Computed values

r2SCAN+rVV10//rev-vdW-DF2 gives CNH(a) → NH(a) + C(a) on the ruthenium (10$\bar{1}$5) surface (remark: not checked against measurements) a surface reaction energy ΔE, each adsorbate in its own cell of -0.03 eV. rev-vdW-DF2//r2SCAN+rVV10 predicts that the reaction Mo(PhEt)2 → Mo(PhEt)* + PhEt* (Mo(PhEt)2 = bis(ethylbenzene)molybdenum) on clean Mo(110) surface (1.12 nm² cell) (remark: not checked against measurements; a structure isn't fully relaxed) has a reaction energy to the adsorbed products, relative to the separated reactants of -4.61 eV. r2SCAN+rVV10 predicts that the reaction W(CO)6 → W(CO)5* + CO* at a full inhibitor layer of butanethiol (bound by BuSH → C4H9S* + ½ H2; 5.6 per nm²), less one molecule per cell, on clean TiN(100) (1.78 nm² cell) (remark: not checked against measurements; other bonds change too; the reference layer relaxed to a lower form) has a reaction energy to the adsorbed products, relative to the separated reactants of 0.98 eV. rev-vdW-DF2//r2SCAN+rVV10 gives the reaction [C2H3O2]* + Ru(EtCp)(dmpd) → dmpd* + [C2H3O2]Ru(EtCp) (Ru(EtCp)(dmpd) = (2,4-dimethylpentadienyl)(ethylcyclopentadienyl)ruthenium) at a full inhibitor layer of acetic acid (bound by AcOH + OH* → C2H3O2* + H2O; 3.4 per nm²), less one molecule per cell, on a-SiO$_2$ slab with 4.1 surface OH per nm² (1.45 nm² cell) (remark: not checked against measurements; one patch of a glass that a learned potential made; the slab has a lower form) a reaction energy from the separated reactants to the separated products of 2.06 eV. ωB97M-V//r2SCAN+rVV10 with a CCSD(T) cluster correction gives the reaction Ge-H* + SiH3Me → Ge-SiH2Me* + H2 (SiH3Me = methylsilane) on H/Si$_{0.5}$Ge$_{0.5}$(100)-(2×1) (two H per dimer, one on each atom) (1.22 nm² cell) (remark: not checked against measurements; one random arrangement of the alloy) a reaction energy to the adsorbed products, relative to the separated reactants of -0.38 eV, a reaction energy from the separated reactants to the separated products of -0.34 eV and a byproduct desorption energy, E$_{des}$ of 0.04 eV. RPBE//rev-vdW-DF2 gives the reaction CCHCHCHCHC* → CCHCHCHCC* + H* on Si-terminated TiSi(210) (axes b < c < a) (remark: not checked against measurements) a surface reaction energy ΔE, each adsorbate in its own cell of 0.61 eV. rev-vdW-DF2 gives cleavage of bromine from surface-bound SiBr$_3$Cl, with SiBr$_2$Cl and Br both staying adsorbed, on tetragonal MoSi$_2$(112) terminated by silicon (remark: not checked against measurements) a surface reaction energy ΔE, each adsorbate in its own cell of -1.57 eV. optB88-vdW//r2SCAN+rVV10 predicts that the reaction C2H3O2* → C2H3O* + O* at a full inhibitor layer of acetic acid (bound by AcOH → C2H3O2* + ½ H2; 6.8 per nm²) on clean Co(0001) surface (1.47 nm² cell) (remark: r2SCAN+rVV10 missed its lab check on layers' densities and losses; other bonds change too; the products may lie far above their lowest places) has an energy of reaction to the adsorbed products of 1.02 eV. RPBE//rev-vdW-DF2 predicts that the reaction Si2* → 2 Si* on Si-terminated C54-TiSi2(111) (remark: not checked against measurements; the surface itself rearranges) has a surface reaction energy ΔE, each adsorbate in its own cell of 0.35 eV. rev-vdW-DF2//r2SCAN+rVV10 gives the reaction [C2H3O2]* + HfCl4 → Cl* + [C2H3O2]HfCl3* at a full inhibitor layer of acetic acid (bound by AcOH + OH* → C2H3O2* + H2O; 4.1 per nm²) on amorphous MoO$_3$ with an OH density of 4.1 nm⁻², as a model of native Mo oxide (1.46 nm² cell) (remark: not checked against measurements; a surface atom is drawn up, over an unknown barrier; in the adsorbed product the ligand only bridges to the surface; one patch of a glass that a learned potential made; other bonds change too; the reference layer relaxed to a lower form) a reaction energy to the adsorbed products, relative to the separated reactants of -0.97 eV. RPBE//rev-vdW-DF2 predicts that the elementary step SiHCl$_2$* + * → SiHCl* + Cl* on TaSi$_2$(10$\bar{1}$2) with Si termination (remark: not checked against measurements) has a surface reaction energy ΔE, each adsorbate in its own cell of -0.41 eV. r2SCAN+rVV10 predicts that the reaction OH* + nPrCOOH → C4H7O2* + H2O (nPrCOOH = butanoic acid) on a-Al$_2$O$_3$ slab with 7.2 surface OH per nm² (1.11 nm² cell) (remark: not checked against measurements; one patch of a glass that a learned potential made; the slab has a lower form) has a reaction energy to the adsorbed products, relative to the separated reactants of -1.15 eV and an E(separated products) − E(separated reactants), with the surface annealed of -0.92 eV. optB88-vdW//rev-vdW-DF2 gives the reaction Ta(N(CH3)2)5* → Ta(CH3NCH2)(N(CH3)2)4* + H* on Al-terminated Al3Ta(110) (remark: this method puts whole depositions too far uphill) a surface reaction energy ΔE, each adsorbate in its own cell of 0.02 eV. optB88-vdW//rev-vdW-DF2 gives the elementary step HCN* + * → CH* + N* on Mo$_5$Si$_3$(110) with Si termination (remark: not checked against measurements) a surface reaction energy ΔE, each adsorbate in its own cell of -0.79 eV. RPBE//rev-vdW-DF2 predicts that scission of surface-bound Zn(C$_2$H$_5$)F into surface-bound ZnF and C$_2$H$_5$ on Rh(111) (remark: this method puts whole depositions too far uphill) has a surface reaction energy ΔE, each adsorbate in its own cell of -0.54 eV. RPBE//rev-vdW-DF2 gives the step Ti(C$_2$H$_5$)Br$_3$* + H* → TiBr$_3$* + C$_2$H$_6$* on Al$_3$Ti(110) with Al termination (remark: this method puts whole depositions too far uphill; the program warned about an electronic state) a surface reaction energy ΔE, each adsorbate in its own cell of -0.88 eV. r2SCAN+rVV10//rev-vdW-DF2 predicts that the dissociation of adsorbed CH$_3$C(O)CHC(CH$_2$)O into adsorbed CH$_3$CCHC(CH$_2$)O and O on the Co/Si-terminated CoSi(100) surface (remark: not checked against measurements; the slab's lower magnetic state isn't used) has a surface reaction energy ΔE, each adsorbate in its own cell of 0.09 eV. rev-vdW-DF2//r2SCAN+rVV10 gives the reaction [C2F3O2]* + Hf(NMe2)4 → NMe2* + [C2F3O2]Hf(NMe2)3* (Hf(NMe2)4 = tetrakis(dimethylamido)hafnium) at a full inhibitor layer of CF3COOH (bound by CF3COOH + OH* → C2O2F3* + H2O; 4.2 per nm²), less one molecule per cell, on a-HfO$_2$ slab with 6.7 surface OH per nm² (1.19 nm² cell) (remark: not checked against measurements; in the adsorbed product the ligand only bridges to the surface; one patch of a glass that a learned potential made) a reaction energy to the adsorbed products, relative to the separated reactants of -0.35 eV. r2SCAN+rVV10 predicts that the reaction [C5H4N]* + HfI4 → I* + [C5H4N]HfI3* at a full inhibitor layer of pyridine (bound by pyridine → C5H4N* + ½ H2; 4.7 per nm²) on bare Cu(111) (1.48 nm² cell) (remark: not checked against measurements; a surface atom is drawn up, over an unknown barrier) has a reaction energy to the adsorbed products, relative to the separated reactants of 0.94 eV. rev-vdW-DF2 predicts that the reaction CH2C(CH2)OH* → CH2C(CH)OH* + H* on Ni(111) (remark: not checked against measurements) has a surface reaction energy ΔE, each adsorbate in its own cell of -0.10 eV. RPBE//rev-vdW-DF2 predicts that the elementary step Al(CH$_3$CH(CH$_2$)CH$_3$)3Cl* → Al(CH$_3$CH(CH$_2$)CH$_3$)2Cl* + CH$_3$CH(CH$_2$)CH$_3$* over the Al–Ni-terminated (110) surface of NiAl (remark: this method puts whole depositions too far uphill) has a surface reaction energy ΔE, each adsorbate in its own cell of -0.46 eV. HSE06-D3(BJ)//r2SCAN+rVV10 with a ωB97M-V cluster correction predicts that the etch step (*Si)2(*SiCl)Si• + FNO(g) → (*Si)2(*SiCl)SiF + NO(g) (the dangling bond taking F from FNO) on Si(100)-2×1 with the dangling bond of every dimer atom saturated by one Cl (1.18 nm² cell) (remark: not checked against measurements) has a reaction energy from separated reactants to separated products of -3.17 eV. optB88-vdW//rev-vdW-DF2 gives the reaction Pt(MeCp)(CH3)2* → Pt(CH3)2* + (MeCp)* on Pt(111) (remark: this method puts whole depositions too far uphill) a surface reaction energy ΔE, each adsorbate in its own cell of -0.31 eV. rev-vdW-DF2 gives the reaction MoO(NH2)(OH)* → MoO2(NH2)* + H* on Mo/N-terminated β-Mo2N(001) (remark: this method puts whole depositions too far uphill) a surface reaction energy ΔE, each adsorbate in its own cell of -0.62 eV. optB88-vdW//r2SCAN+rVV10 predicts that the reaction O-H* + SiMe3(NMe2) → O-SiMe3* + HNMe2 (SiMe3(NMe2) = (dimethylamino)trimethylsilane) on a-Si$_2$N$_2$O with NH$_2$, OH and NH surface densities of 1.7, 3.4 and 3.4 nm⁻² (1.18 nm² cell) (remark: not checked against measurements; its edge-sharing tetrahedra may be unusually reactive; one patch of a glass that a learned potential made; the slab has a lower form) has a reaction energy to the adsorbed products, relative to the separated reactants of -1.46 eV, a reaction energy from the separated reactants to the separated products of -1.01 eV and a byproduct desorption energy, E$_{des}$ of 0.45 eV. rev-vdW-DF2//r2SCAN+rVV10 predicts that the reaction Mo(PhEt)2 → C16H19Mo* + H* (by C-H scission; Mo(PhEt)2 = bis(ethylbenzene)molybdenum) at a full inhibitor layer of trimethoxy(propyl)silane (bound by Si(nPr)(OMe)3 → SiC5H13O2* + CH2O* + ½ H2; 2.0 per nm²), less one molecule per cell, on clean W(110) surface (1.48 nm² cell) (remark: not checked against measurements; the reference layer relaxed to a lower form) has a reaction energy to the adsorbed products, relative to the separated reactants of -1.79 eV. ωB97M-V//r2SCAN+rVV10 predicts that the reaction N-H* + MoO2Cl2 → N-MoO2Cl* + HCl on AlN(0001), with NH2 on three in four of the top Al atoms and NH3 on the rest (1.00 nm² cell) (remark: not checked against measurements; other bonds change too; the adsorbed by-product has given its proton to another atom; the polar slab has an unscreened field) has a reaction energy to the adsorbed products, relative to the separated reactants of -1.00 eV and a byproduct desorption energy, E$_{des}$ of 0.77 eV. RPBE//r2SCAN+rVV10 gives the ligand transfer O* + SOCl2 → O-SOCl* + Cl*, which hands Cl to a top Zr atom (originally bonded to 6 O) on bare monoclinic ZrO2(-111) (1.33 nm² cell) (remark: not checked against measurements; the ligand ends on another atom) a ΔE$_{rxn}$ (separated reactants → product) of -1.22 eV. RPBE//rev-vdW-DF2 gives AlCl* dissociation to Al* and Cl* on the Ir(111) surface (remark: this method puts whole depositions too far uphill) a surface reaction energy ΔE, each adsorbate in its own cell of 1.50 eV. optB88-vdW//rev-vdW-DF2 gives the reaction CH3N* → CH2N* + H* on Ni/Si-terminated NiSi(111) (remark: not checked against measurements) a surface reaction energy ΔE, each adsorbate in its own cell of -0.18 eV.